DFT results

bare RuAl(110), surface Ru atom (bonded to 6 Al and 4 Ru, and to 2 C of the adsorbate; 0.1 Å above the adsorbate-free surface's top heavy atom; one of 2 alike) beside intact adsorbed Pt(MeCp)Me3, coverage 1.00 per nm² by PBEsol ΔSCF on r²SCAN+rVV10 geometries (remark: its lab check passed, but had no case like this; partly dissociated, with a bond stretched by over 18%; at best metastable, as a reacted form is lower) → Ru 3d5/2 core-level shift with respect to the substrate line 0.18 eV